Computed values

With HSE06-D3(BJ)//r²SCAN+rVV10, we obtain for the reaction O-H* + Si2Cl6 → O-Si(SiCl3)Cl2* + HCl (first ligand exchange; SiCl3 = trichlorosilyl) on GaN(0001), with OH on three in four of the top Ga atoms and H2O on the rest (1.05 nm² cell) (remark: r2SCAN+rVV10 missed its lab check on barriers; the polar slab has an unscreened field) a ΔE‡ measured from the infinitely separated reactants of -0.07 eV and an effective energy barrier including the desorption step (largest climb from any state to any later state) of 0.84 eV.

With DFT (r2SCAN), we obtain for an N vacancy with added 2 H near the interface of Al2O3 on Al0.25Ga0.75N(0001) (1.5 Å into the Al0.25Ga0.75N from interface 1, the Ga face, (0001), of Al0.25Ga0.75N against Al2O3) (remark: one site in one model; one charge is only metastable; the same calculation in HSE06 missed its lab check) an E_t − E_v (-1/-2), Al0.25Ga0.75N of 3.87 eV and an E_t − E_v (-2/-3), Al0.25Ga0.75N of 4.00 eV.

Calculations on Mn substituting for Si at the (113) twin boundary in C54 TiSi2 (1.4 solute atoms per nm², with a the shortest axis and c the longest) with r²SCAN + Landauer transport (remark: this method missed its lab check on pure metals' clean boundaries; the solute changed the boundary's structure; may not be converged) yield a solute-induced increase in specific grain boundary resistance of 0.32 fΩ m², an areal resistance of 1.99 fΩ m², an average electron reflection coefficient of 54.5 % and a Landauer conductance per unit cross-sectional area of 0.2735 ×10¹⁵ S/m².

Calculations on the Al_Hf–Al_Hf center in monoclinic HfO2 (net spin moment: 1 μB for charge +1, 0 μB for charge 0) with DFT (r2SCAN) (remark: the same atoms are lower as another defect; the host also self-traps holes; from an extrapolated curve; such barriers missed their lab check, and real ones can be far lower) yield a classical hole trapping barrier from configuration-coordinate potential energy curves, defect charge 0 before capture of 0.18 eV and a Marcus activation energy for hole capture by the defect in charge state 0 of 0.20 eV.

With DFT (r2SCAN), we obtain for Si on Hf's site near the interface of amorphous HfO2 on amorphous In3GaZn2O8 (0.2 Å into the amorphous In3GaZn2O8 from interface 1, at a site bonded to 6 O, Fermi level at the VBM of amorphous In3GaZn2O8, against Si and hcp Hf) (remark: one site in one model; includes a wider rearrangement of the stack; not checked against measurements) an E_f (q = 0) of 2.87 eV.

With LC-ωPBE-D3(BJ)/SMD//B3LYP-D4, we obtain for the aqueous cleavage of the Si-O bond of Si(OH)3-OB(OH)3⁻ (a cluster model of borosilicate glass) by HF with HCl (3 further explicit waters, etchant at 1 mol/L, its parts already together, associative path) (remark: this method missed its lab check; the change with temperature is unreliable) a log10 of the reaction rate per bond in 1/s from the Eyring equation at 80 °C with the preassociated etchant complex at 1 M of 6.0.

With rev-vdW-DF2 on r²SCAN+rVV10 geometries, we obtain for the reaction Si-O + CH3OH → Si-OCH3 + H-O of one molecule with one Si-O bond in amorphous Si2N2O (at one 1.64 Å bond picked as typical, with the attacked Si bonded to 1 O and 3 N, and the leaving O to 2 Si at an angle of 128° to the bond) (remark: barely checked against measurements; a learned potential made the glass; other bonds change too; probably about 0.2 eV too low, to judge by coupled cluster on molecules; includes the molecule's move from another atom, where it may react more easily; the attacked bond doesn't fully break) an activation energy relative to the molecule's lowest-energy state next to the bond of 2.69 eV.

Calculations on CCCHC(CF2)O* → CCCHC(CF)O* + F*, Al/Cu-terminated θ-CuAl2(101) with r²SCAN+rVV10//rev-vdW-DF2 (remark: not checked against measurements) yield a reaction energy for separately adsorbed reactants and products of -1.96 eV.

Calculations on perovskite-type KNbO3 ((111) epitaxial film at a biaxial misfit strain of -2%, R3m phase, pseudocubic axes chosen so that a ≤ b ≤ c) with DFT (PBEsol) (remark: the same calculation in PBEsol on the r2SCAN+rVV10 structure missed its lab check) yield an optical dielectric constant along the a axis of 5.71, a high-frequency dielectric constant along b of 5.71 and an optical dielectric constant along the c axis of 5.71.

With rev-vdW-DF2 on r²SCAN+rVV10 geometries, we obtain for one H2 molecule in SnO2 (amorphous) (at one cell's bottleneck, in a ring of 5 Sn and 5 O atoms, centred 1.66 Å from the nearest atom of the undisturbed glass, closest contact H to O 1.70 Å) (remark: not checked against measurements; a learned potential made the glass; for the intact gas, which may also react with the glass) an energy barrier for permeation from the gas phase to the highest saddle point on the most favourable path through the glass of 1.43 eV and a migration energy E_m (deepest site to the peak of the lowest-barrier path across the glass) of 1.31 eV.

Calculations on *CHNH2 → *CHNH + *H on the Al/Ru-terminated RuAl(110) facet with rev-vdW-DF2 (remark: not checked against measurements) yield a reaction energy for separately adsorbed reactants and products of -0.70 eV.

With DFT (PBEsol), we obtain for the band of the Si-O stretch of OH bonded to Si (mixed with the symmetric N-C stretch of CH3 bonded to N; the higher in wavenumber of 2 such; one mode per cell) at the reacting site before the step O-Mo(NMe2)3* → O-MoH(NMe2)2* + MeN=CH2 (earlier: Mo(NMe2)4 binds at O-H and loses NMe2 as HNMe2) on α-cristobalite SiO2(101) with 4.9 single silanols per nm² (1.6 nm² cell) (remark: not checked against measurements; rough, from few k-points) a sum of the two in-plane components of the infrared intensity per cell of 31 km/mol.

Calculations on Si2H6 adsorbed on Si0.5Ge0.5(100) with OH on the Si and H on the Ge of each dimer, on alternate sides of the row (adsorbed without dissociation, 0.82/nm²) with HSE06-D3//r²SCAN+rVV10 (remark: not checked against measurements; one random arrangement of the alloy; at best metastable, as a reacted form is lower in r2SCAN+rVV10) yield an adsorbate binding energy E_b (more negative = stronger binding) of -0.58 eV.

Calculations on an O atom (bonded to C; one of 2 alike) of gaseous dicarbonyl(cyclopentadienyl)cobalt (CoCp(CO)2) (free molecule) with all-electron r²SCAN ΔSCF on r²SCAN+rVV10 geometries yield an O 1s CLS relative to O coordinated to 2 H in an isolated H2O molecule of -0.89 eV.

With PBEsol (partly with r²SCAN force constants) + T-matrix and Boltzmann transport, we obtain for the Hf_Zn defect in GaInO4Zn (R3m) (ordered model, q = +2, n_def = 1×10²⁰ cm⁻³, without phonon-carrier scattering) (remark: the same calculation in r2SCAN missed its lab check on dopants that give free carriers; the defect's scattering is probably a little low; the real, disordered material conducts heat much less well) an avg. phonon-defect scattering rate (ΔIFC only, f = 0.5 THz) of 0.0093 ns⁻¹.

With DFT (r2SCAN), we obtain for a silicon dangling bond backed by two Si and one Ge near the interface of SiO2 on Si0.5Ge0.5(001) biaxially strained to Si (0.8 Å into the Si0.5Ge0.5 from interface 2, total charge 0, reaction: Si-H + NH3 → Si-NH2 + H2) (remark: one path at one site in one model; may include a change elsewhere in the stack; not checked against measurements) an activation barrier in the forward direction of 1.04 eV, an E_TS − E_FS of 1.08 eV and a reaction energy ΔE_r (E_FS − E_IS) of -0.04 eV.